Within r²SCAN, CoWN2 (R3m) is found to have an energy of formation of -0.30 eV per atom.
Within r²SCAN, Rh3BeCd (Pm-3m) is found to have an energy of formation of 0.06 eV per atom.
NaLiSb2O4 (P-1) was studied in r²SCAN, where its energy of formation equals -1.65 eV per atom.
PaNi (Fd-3m) was studied in r²SCAN, where its energy of formation equals -0.15 eV per atom.
Within r²SCAN, AuPS4 (C2/c) is found to have an energy of formation of -0.21 eV per atom.
W2CoBe2 (Immm) was studied in r²SCAN, where its energy of formation equals -0.12 eV per atom.
Cs2BiNbO6 (C2/m) was studied in r²SCAN, where its energy of formation equals -1.96 eV per atom.
Within r²SCAN, Ba2AuP (Fm-3m) is found to have an energy of formation of -1.06 eV per atom.
LiSi2BO6 (I-42d) was studied in GGA-PBE, where its energy of formation equals -2.56 eV per atom.
Within r²SCAN+rVV10, CaCuP (P6_3/mmc) is found to have an energy of formation of -1.00 eV per atom.
Within r²SCAN, Ga3Al2SbAs4 (C2) is found to have an energy of formation of -0.45 eV per atom.
Within r²SCAN, ThMnCoP2 (I4/mmm) is found to have an energy of formation of -0.96 eV per atom.
Cs3Ac2Cl9 (R3m) was studied in GGA-PBE, where its energy of formation equals -2.27 eV per atom.
Within r²SCAN, BaAgSb2 (I4/mmm) is found to have an energy of formation of -0.61 eV per atom.
Within r²SCAN, Pb3ZrS2 (P-3m1) is found to have an energy of formation of -0.88 eV per atom.
Within r²SCAN, LaPt2Al3 (C2/m) is found to have an energy of formation of -1.10 eV per atom.
Within r²SCAN, HfFe3Co8Al4 (Pm-3m) is found to have an energy of formation of -0.40 eV per atom.
Within r²SCAN, YCo5 (P-3m1) is found to have an energy of formation of 0.03 eV per atom.
Within r²SCAN, NaLiZnSi (F-43m) is found to have an energy of formation of -0.10 eV per atom.
BaSbP (P2_1/m) was studied in r²SCAN+rVV10, where its energy of formation equals -0.93 eV per atom.
Within r²SCAN+rVV10, LiOCN (R3m) is found to have an energy of formation of -1.10 eV per atom.
Within r²SCAN+rVV10, MnS (P6_3/mmc) is found to have an energy of formation of -1.11 eV per atom. Measurements on MnS (α, Fm-3m) find a formation enthalpy of -51.01 kcal/mol (298 K, calorimetry).
PbGeTe3 (P2_1/c) was studied in r²SCAN+rVV10, where its energy of formation equals -0.15 eV per atom.
Within r²SCAN, K2BaS2 (P-3m1) is found to have an energy of formation of -1.68 eV per atom.